crystal & space group & system & functional & D(E) averaged from about 0.2 eV below to about 0.2 eV above E$_{F}$ [states/eV per atom] \\
\hline
Ir$_{2}$Sn$_{3}$(100) slab & C2/c & 9.9 Å film & BLYP & 0.483 \\
Sr$_{2}$ZnGa$_{2}$(010) slab & C2/m & 9.4 Å film & GGA-PBEsol & 0.633 \\
ordered W$_{0.5}$Mo$_{0.5}$(100) slab & P4/nmm & 6.7 Å film & DFT-LDA & 0.869 \\
Mg$_{2}$LaAu$_{4}$Zn & R-3m & - & GGA-PBEsol & 0.484 \\